Computed values

compound, space group, case, functional, remark, result
B-tantalum(V) oxide, -, "point defect P_Ta, dopant-favourable growth limit, (Δμ_P, Δμ_Ta) = (-6.45, -8.07) eV with respect to the elements", r2SCAN with HSE06 band edges, not checked against measurements, defect formation energy at the valence band maximum (q = 0) 2.48 eV; defect formation energy at the valence band maximum (q = -1) 7.14 eV; defect formation energy at the valence band maximum (q = -2) 10.83 eV; formation energy with the Fermi level at midgap 2.48 eV
gas-phase dissociative electron attachment e⁻ + WF6(SMe2) → WF5(SMe2)⁻ + F, -, -, ωB97M-V//ωB97X-D3(BJ), not checked against measurements, thermochemical reaction threshold ΔE(0 K) 1.83 eV
gas-phase DI process e⁻ + In(SiH3)3 → 2e⁻ + In(SiH3)2⁺ + SiH3, -, -, PBE0-D3(BJ)//ωB97X-D3(BJ), not checked against measurements, thermochemical reaction threshold ΔE(0 K) 8.59 eV
"Si(100)-(2×1), with one F on each dimer atom", -, "etch step (*Si)2(*SiF)SiF + HCl(g) → (*Si)2SiClF + *SiHF (HCl breaking the Si-Si dimer bond), 1.18 nm² cell", HSE06-D3(BJ)//r2SCAN+rVV10 with a ωB97M-V cluster correction, not checked against measurements, adsorption energy E_ads before reaction (negative = exothermic) -0.19 eV; energy of reaction (infinitely separated reactants to product) -1.21 eV
"amorphous multicomponent oxide with In, Ga and Zn cations in a mole ratio of 2:1:3", -, "O atom (bonded to 3 In and 1 Zn at 2.00 to 2.46 Å), defect-free quenched configuration #1", r2SCAN with semicore states, such values missed their lab check; a learned potential made the glass, ¹⁷O NMR quadrupolar coupling parameter C_Q 4.19 MHz
Ru(EtCp)2 adsorbed on Ru(10-11), -, -, rev-vdW-DF2, -, ΔZPVE on adsorption -0.14 eV; net Bader charge of the adsorbate -0.15 e; ΔΦ_ads at an area of 1.59 nm² per adsorbate -1.26 eV; largest harmonic frequency of the adsorbed species 3147 cm-1
α-cristobalite SiO2(101) surface with 4.9 single silanol groups per nm², -, "surface O atom (bonded to H and Si, and to Al of the adsorbate; donating an H bond to O; level with the adsorbate-free surface's top heavy atom) beside intact adsorbed Al(OMe)3, coverage = 0.61/nm2", HSE06 ΔSCF on r2SCAN+rVV10 geometries, "its lab check passed, but had no case like this", "O 1s BE (vs. E_vac of the adsorbate-free surface, one-point calibration to experiment) 540.01 eV; O 1s binding energy shift relative to the substrate peak 2.06 eV"
N2H4 adsorbed on the Rh(111) surface with 1.9 preadsorbed acetylacetonate ligands per nm², -, "1.57 nm² cell, acac: acetylacetonate", optB88-vdW//rev-vdW-DF2, the same calculation in rev-vdW-DF2 missed its lab check on clean surfaces, Ead (negative = bound) -2.06 eV
gas-phase silyl-transfer TS leading from the reactants SiH3N(CH3)2 and SiH4 to the products Si2H6 and HN(CH3)2, -, singlet pathway, ωB97X-D3(BJ), -, imaginary frequency magnitude 262 cm-1; Hirshfeld charge of the first reactant fragment 0.34 e
4H-SiC, P63mc, "W on Si's site, on the quasi-cubic site of Si, net spin 0 μB at charge +2 and 1 μB at charge +1", hybrid DFT (HSE06), such values missed their lab check, luminescence band width at 0 K for capture of an electron by the defect with charge +2 0.38 eV; free-to-bound emission linewidth at 0 K (hole capture in charge state +1) 0.39 eV
[VF5(OH)]- (solvent: water), -, "octahedral coordination, spin singlet", ωB97M-V/SMD//B3LYP-D4 with no outer waters, -, V IAO atomic charge 1.74 e; mean IAO charge of the coordinated fluorine atoms -0.51 e; IAO charge on the hydroxide ligand -0.21 e; most positive IAO partial charge among the hydrogen atoms 0.436 e
reaction ScH3(g) + e⁻ → ScH2(g) + H⁻(g), -, -, PBE0-D3(BJ)//ωB97X-D3(BJ), not checked against measurements, thermochemical reaction threshold ΔE(0 K) 2.26 eV
"H loss from cyclo[C(CCH)CCHCHCH]* to the surface, giving cyclo[C(CC)CCHCHCH]* + H*, on Al/Ir-terminated IrAl(110)", -, -, harmonic transition-state theory on optB88-vdW//rev-vdW-DF2, the same calculation in rev-vdW-DF2 missed its lab check on barriers, base-10 logarithm of the forward reaction rate constant in s⁻¹ at 200 °C -0.6; base-10 logarithm of the forward reaction rate constant in s⁻¹ at 300 °C 1.9; base-10 logarithm of the forward reaction rate constant in s⁻¹ at 400 °C 3.6; base-10 logarithm of the per-site reverse rate constant in s⁻¹ at 300 °C and unit coverages 3.6
Si dangling bond (backed by three N) near the interface of SiO2 on Si3N4 (model 2), -, at a depth of 5.4 Å in amorphous Si3N4 from interface 1, TASK, one site in one model; a metastable level in HSE06; the same calculation in HSE06 missed its lab check, +1/0 trap level above the valence band edge of amorphous Si3N4 1.38 eV
CCCC* → 2 C2* on Al/Co-terminated CoAl(110), -, -, harmonic transition-state theory on rev-vdW-DF2, this method missed its lab check on barriers, base-10 logarithm of the forward reaction rate constant in s⁻¹ at 200 °C -3.8; base-10 logarithm of the forward reaction rate constant in s⁻¹ at 300 °C -0.9; base-10 logarithm of the forward reaction rate constant in s⁻¹ at 400 °C 1.2
amorphous In-Zn-O with In:Zn = 1:3, -, "O atom (bonded to 1 In and 3 Zn; 2.84 Å from the defect) at interstitial H (charge -1; as H on metal; nearest metals Zn at 1.6 Å, Zn at 1.8 Å, In at 2.2 Å, Zn at 2.6 Å and Zn at 3.4 Å)", DFT (r2SCAN), "not checked against measurements; a learned potential made the glass; usually not the lowest form at this charge; includes a lasting rearrangement of the glass; without the cell's charged background, about 0.2 eV higher per unit of positive charge; with the core hole its sign may differ", O 1s XPS binding energy shift (initial-state approximation) referenced to the mean of all O sites in the defect-free film -0.12 eV; defect-induced initial-state shift in the O 1s binding energy of the same atom -0.16 eV